When the point defect $\mathrm{Ni_{Y}}$ in Y$_7$LaO$_{12}$ [C2/c] (site (0.22, 0.25, 0.72), multiplicity 8, Wyckoff letter f) is calculated with hybrid DFT (HSE06), the ε(-3/-2) − E$_v$ is 4.87 eV and the E$_c$ − ε(-3/-2) is 0.70 eV.